Calculated properties

Compound; Case; Functional; Remark; ΔE of ligand uptake [eV]
β-Ga2O3(010) slab with a fluorinated surface holding 11.6 F per nm²; reaction Ga(NMe2)2* + F* + Ga(NMe2)3(g) → Ga(NMe2)3* + GaF(NMe2)2(g) at a top Ga atom (originally bonded to 3 F and 2 O), surface unit cell of 1.37 nm²; HSE06-D3(BJ)//r2SCAN+rVV10; "not checked against measurements; a state may be metastable; the surface is metastable, as it has a lower form"; -0.14
GaF3 (01-12) with one GaF3 unit added; reaction Ga* + F* + Hacac(g) → Ga(acac)* + HF(g) at the added Ga atom (originally bonded to 6 F), surface unit cell of 2.01 nm²; rev-vdW-DF2//r2SCAN+rVV10; not checked against measurements; -0.68
AlOF in amorphous form; reaction Al(CO)* + CO(g) → Al(CO)2* at a top Al atom (originally bonded to 4 F and 2 O), reconstructed surface, 1.39 nm² cell; r2SCAN+rVV10; "not checked against measurements; a state may be metastable; one site of one small amorphous model"; 0.86
surface-fluorinated bixbyite In2O3(111) (F coverage: 3.4 atoms/nm²); reaction In* + F* + H2(g) → InH* + HF(g) at a top In atom (originally bonded to 3 O and 3 F), surface unit cell of 1.78 nm²; rev-vdW-DF2//r2SCAN+rVV10; "not checked against measurements; a state may be metastable"; 1.45
α-AlF3(11-20) slab; reaction AlCl* + F* + SiCl4(g) → AlCl2* + SiFCl3(g) at a top Al atom (originally bonded to 5 F), surface unit cell of 1.39 nm²; ωB97M-V//r2SCAN+rVV10; "not checked against measurements; a state may be metastable"; 0.24
CoCl2(10-14); reaction Co* + Cl* + HCOOH(g) → Co(HCOO)* + HCl(g) at a top Co atom (originally bonded to 5 Cl), 1.49 nm² cell; rev-vdW-DF2//r2SCAN+rVV10; not checked against measurements; 0.22
HfF4(100) with one added HfF4 unit; reaction Hf* + F* + H(Me2amd)(g) → Hf(Me2amd)* + HF(g) (Me2amd = N,N'-dimethylacetamidinate) at the added Hf atom (originally bonded to 6 F), 1.52 nm² cell; r2SCAN+rVV10; not checked against measurements; -0.61
HfF4 surface with (100) orientation; reaction Hf(OCH3)* + F* + CH3OH(g) → Hf(OCH3)2* + HF(g) at a top Hf atom (originally bonded to 6 F), surface unit cell of 1.52 nm²; rev-vdW-DF2//r2SCAN+rVV10; "not checked against measurements; a state may be metastable"; 0.22
fluorinated monoclinic ZrO2(-111), with 18.0 F per nm²; reaction Zr* + F* + SiH4(g) → ZrH* + SiH3F(g) at a top Zr atom (originally bonded to already come out onto the surface, 6.4 Å from its site, and has 6 F), in a rebuilt form of the surface, 1.33 nm² cell; r2SCAN+rVV10; "not checked against measurements; includes a rearrangement of the surface; the surface has many rebuilt forms, and lower ones may exist; the surface is metastable, as it has a lower form"; 0.89
SnF4 surface with (001) orientation; reaction Sn* + F* + H(Me2amd)(g) → Sn(Me2amd)* + HF(g) (Me2amd = N,N'-dimethylacetamidinate) at a top Sn atom (originally bonded to 6 F), surface unit cell of 1.65 nm²; rev-vdW-DF2//r2SCAN+rVV10; not checked against measurements; -0.76
fluorinated wurtzite ZnO(10-10), with 11.9 F per nm²; reaction Zn(Me2amd)* + F* + H(Me2amd)(g) → Zn(Me2amd)2* + HF(g) (Me2amd = N,N'-dimethylacetamidinate) at a top Zn atom (originally bonded to 4 F and 1 O), 1.34 nm² cell; rev-vdW-DF2//r2SCAN+rVV10; "not checked against measurements; the surface is metastable, as it has a lower form"; -0.29
bare m-HfO2(-111) surface; reaction Hf(SCH3)* + CH3SH(g) → Hf(SCH3)2* + H* (on O) at a top Hf atom (originally bonded to 6 O), surface unit cell of 1.31 nm²; r2SCAN+rVV10; not checked against measurements; -1.43